An O atom (bonded to 2 In and 2 Zn at 1.96 to 2.24 Å) in amorphous In-Zn oxide (In:Zn = 2:1) (defect-free, quenched sample 2) was studied in r²SCAN (remark: such values missed their lab check; a learned potential made the glass), where its nuclear quadrupole coupling constant C_Q of ¹⁷O equals -3.16 MHz and its ηQ equals 0.76.
Within LAK on r²SCAN geometries, an O atom (bonded to 2 In, 1 Ga and 1 Zn; 3.00 Å from the defect) at interstitial H (charge -1; as a hydroxyl; nearest metals Ga at 2.4 Å, Ga at 2.4 Å, In at 2.6 Å, In at 2.7 Å and In at 2.9 Å) in InGaZnO4 quenched into the amorphous state at 3 K ps⁻¹ (remark: such values missed their lab check; a learned potential made the glass; metals trap two of the electrons, and in HSE06 such forms are almost never as stable as charge +1) is found to have a nuclear quadrupole coupling constant C_Q of ¹⁷O of 3.06 MHz.
An O atom (bonded to 2 In, 1 Ga and 1 Zn at 1.88 to 2.27 Å) in a-In–Ga–Zn–O with cation ratio In:Ga:Zn = 3:1:2 (defect-free, melt-quenched sample 2) was studied in HSE06 on r²SCAN geometries (remark: such values missed their lab check; a learned potential made the glass; the sign means little, as η is near 1), where its nuclear quadrupole coupling constant C_Q of ¹⁷O equals 2.28 MHz.
Within r²SCAN, an O atom (bonded to 1 In and 2 Ga; 2.74 Å from the defect) at an O vacancy holding two H (charge +2; as one H on metal and a hydroxyl; the missing O was bonded to 1 In, 2 Ga and 1 Zn; nearest metals Zn at 1.8 Å, In at 2.0 Å, Ga at 2.4 Å, Ga at 2.8 Å and Ga at 3.2 Å) in a-In–Ga–Zn–O with cation ratio In:Ga:Zn = 1:2:1 (remark: such values missed their lab check; a learned potential made the glass; includes a lasting rearrangement of the glass) is found to have a nuclear quadrupole coupling constant C_Q of ¹⁷O of 4.94 MHz and a ηQ of 0.39.
An O atom (bonded to 1 In and 2 Ga at 1.85 to 2.11 Å) in a-In–Ga–Zn–O with cation ratio In:Ga:Zn = 2:2:1 (defect-free, melt-quenched sample 8) was studied in LAK on r²SCAN geometries (remark: such values missed their lab check; a learned potential made the glass), where its nuclear quadrupole coupling constant C_Q of ¹⁷O equals 4.83 MHz.
An O atom (of a hydroxyl; neighbours In at 2.16 Å (which has 6 O), In at 2.20 Å (5 O), Ga at 2.26 Å (6 O); H at 0.989 Å; 0.99 Å from the defect) at interstitial H (charge +1; as a hydroxyl; nearest metals Ga at 2.3 Å, In at 2.5 Å, In at 2.5 Å, Ga at 2.7 Å and Ga at 2.9 Å) in amorphous In-Ga oxide (In:Ga = 1:2) was studied in r²SCAN (remark: such values missed their lab check; a learned potential made the glass), where its nuclear quadrupole coupling constant C_Q of ¹⁷O equals -5.16 MHz and its ηQ equals 0.82.
An O atom (bonded to 1 Ga and 3 Zn at 1.88 to 2.17 Å) in a-In–Ga–Zn–O with cation ratio In:Ga:Zn = 1:3:6 (defect-free, melt-quenched sample 4) was studied in HSE06 on r²SCAN geometries (remark: such values missed their lab check; a learned potential made the glass), where its nuclear quadrupole coupling constant C_Q of ¹⁷O equals 3.54 MHz.
An O atom (bonded to 1 In and 2 Zn; to 1 In and 3 Zn without the defect; 2.95 Å from the defect) at an O vacancy (charge 0; the missing O was bonded to 2 In and 1 Ga; nearest metals In at 2.0 Å, In at 2.4 Å, Ga at 2.6 Å, Zn at 3.1 Å and In at 3.8 Å) in a-In–Ga–Zn–O with cation ratio In:Ga:Zn = 1:1:2 was studied in HSE06 on r²SCAN geometries (remark: such values missed their lab check; a learned potential made the glass), where its nuclear quadrupole coupling constant C_Q of ¹⁷O equals 4.28 MHz.
An O atom (neighbours Ga at 1.83 Å (which has 4 O), Zn at 2.02 Å (4 O), In at 2.22 Å (5 O), In at 2.41 Å (6 O); 3.08 Å from the defect) at an O vacancy (charge +2; the missing O was bonded to 2 In, 1 Ga and 1 Zn; nearest metals Zn at 2.1 Å, In at 2.5 Å, In at 2.5 Å, Ga at 2.7 Å and In at 3.5 Å) in a-In–Ga–Zn–O with cation ratio In:Ga:Zn = 3:1:1 was studied in HSE06 on r²SCAN geometries (remark: such values missed their lab check; a learned potential made the glass; includes a lasting rearrangement of the glass), where its nuclear quadrupole coupling constant C_Q of ¹⁷O equals -3.92 MHz and its ηQ equals 0.58.
Within r²SCAN, an O atom (bonded to 2 In and 1 Zn; 3.32 Å from the defect) at an O vacancy (charge +2; the missing O was bonded to 4 In; nearest metals In at 2.3 Å, In at 2.3 Å, In at 2.6 Å, In at 2.6 Å and In at 3.3 Å) in a-In–Ga–Zn–O with cation ratio In:Ga:Zn = 4:2:3 (remark: such values missed their lab check; a learned potential made the glass) is found to have a nuclear quadrupole coupling constant C_Q of ¹⁷O of 5.80 MHz and a ηQ of 0.13.
Within HSE06 on r²SCAN geometries, an O atom (bonded to 1 Ga and 2 Zn; 2.64 Å from the defect) at an O vacancy (charge 0; the missing O was bonded to 2 Ga and 1 Zn; nearest metals Ga at 1.4 Å, Zn at 1.8 Å, Ga at 2.1 Å, Ga at 3.3 Å and Zn at 3.3 Å) in a-GaZnO (Ga:Zn = 1:1) (remark: such values missed their lab check; a learned potential made the glass) is found to have a nuclear quadrupole coupling constant C_Q of ¹⁷O of 4.76 MHz.
An O atom (bonded to 3 In at 2.10 to 2.13 Å) in a-In–Ga–Zn–O with cation ratio In:Ga:Zn = 10:1:1 (defect-free, melt-quenched sample 1) was studied in LAK on r²SCAN geometries (remark: such values missed their lab check; a learned potential made the glass), where its nuclear quadrupole coupling constant C_Q of ¹⁷O equals 5.53 MHz.
An O atom (bonded to 1 In and 2 Ga; 3.28 Å from the defect) at interstitial H (charge -1; as H on metal; nearest metals Ga at 1.6 Å, Ga at 2.4 Å, Zn at 2.4 Å, Ga at 2.8 Å and Zn at 2.9 Å) in a-In–Ga–Zn–O with cation ratio In:Ga:Zn = 1:3:2 was studied in r²SCAN (remark: such values missed their lab check; a learned potential made the glass; usually not the lowest form at this charge; includes a lasting rearrangement of the glass), where its nuclear quadrupole coupling constant C_Q of ¹⁷O equals -5.00 MHz and its ηQ equals 0.55.
Within HSE06 on r²SCAN geometries, an O atom (bonded to 2 In and 2 Zn at 2.01 to 2.16 Å) in a-InZnO (In:Zn = 1:3) (defect-free, melt-quenched sample 3) (remark: such values missed their lab check; a learned potential made the glass) is found to have a nuclear quadrupole coupling constant C_Q of ¹⁷O of -2.28 MHz.
Within r²SCAN, an O atom (bonded to 3 In and 1 Ga; 3.88 Å from the defect) at interstitial H (charge +1; as a hydroxyl; nearest metals Ga at 2.5 Å, In at 2.6 Å, In at 2.6 Å, Zn at 2.8 Å and In at 2.9 Å) in a-In–Ga–Zn–O with cation ratio In:Ga:Zn = 2:1:1 (remark: such values missed their lab check; a learned potential made the glass) is found to have a nuclear quadrupole coupling constant C_Q of ¹⁷O of 2.84 MHz and a ηQ of 0.63.
An O atom (bonded to 1 In, 1 Ga and 1 Zn; 2.80 Å from the defect) at interstitial H (charge -1; as a hydroxyl; nearest metals Zn at 2.3 Å, Ga at 2.5 Å, In at 2.7 Å, In at 2.7 Å and In at 2.7 Å) in amorphous In-Ga-Zn oxide (In:Ga:Zn = 3:2:1) was studied in r²SCAN (remark: such values missed their lab check; a learned potential made the glass; it may ionize in a larger cell; metals trap two of the electrons, and in HSE06 such forms are almost never as stable as charge +1; includes a lasting rearrangement of the glass), where its nuclear quadrupole coupling constant C_Q of ¹⁷O equals 4.58 MHz and its ηQ equals 0.48.
Within HSE06 on r²SCAN geometries, an O atom (bonded to 1 In, 1 Ga and 2 Zn at 1.86 to 2.43 Å) in a-In–Ga–Zn–O with cation ratio In:Ga:Zn = 5:1:3 (defect-free, melt-quenched sample 1) (remark: such values missed their lab check; a learned potential made the glass) is found to have a nuclear quadrupole coupling constant C_Q of ¹⁷O of -2.97 MHz.
An O atom (bonded to 3 In and 1 Ga at 1.84 to 2.41 Å) in a-InGaO (In:Ga = 1:1) (defect-free, melt-quenched sample 4) was studied in LAK on r²SCAN geometries (remark: such values missed their lab check; a learned potential made the glass), where its nuclear quadrupole coupling constant C_Q of ¹⁷O equals -2.07 MHz.
Within r²SCAN, an O atom (bonded to 1 In and 3 Zn; 3.96 Å from the defect) at an O vacancy holding one H (charge +1; as H on metal; the missing O was bonded to 4 Zn; nearest metals Zn at 1.8 Å, Zn at 1.8 Å, Zn at 2.4 Å, Zn at 2.9 Å and Zn at 3.1 Å) in a-InZnO (In:Zn = 1:5) (remark: such values missed their lab check; a learned potential made the glass) is found to have a nuclear quadrupole coupling constant C_Q of ¹⁷O of 2.88 MHz and a ηQ of 0.64.
An O atom (bonded to 1 In and 3 Zn; 3.47 Å from the defect) at interstitial H (charge -1; as H on metal; nearest metals Zn at 1.7 Å, Zn at 1.8 Å, Zn at 2.7 Å, Zn at 3.1 Å and Zn at 3.2 Å) in a-In–Ga–Zn–O with cation ratio In:Ga:Zn = 5:1:6 was studied in HSE06 on r²SCAN geometries (remark: such values missed their lab check; a learned potential made the glass; usually not the lowest form at this charge), where its nuclear quadrupole coupling constant C_Q of ¹⁷O equals -3.00 MHz.
An O atom (bonded to 2 In and 1 Ga; 2.69 Å from the defect) at an O vacancy holding one H (charge +1; as H on metal; the missing O was bonded to 3 In and 1 Ga; nearest metals In at 2.1 Å, In at 2.4 Å, In at 2.5 Å, Ga at 3.2 Å and Ga at 3.4 Å) in a-InGaO (In:Ga = 3:1) was studied in HSE06 on r²SCAN geometries (remark: such values missed their lab check; a learned potential made the glass; includes a lasting rearrangement of the glass), where its nuclear quadrupole coupling constant C_Q of ¹⁷O equals 5.96 MHz.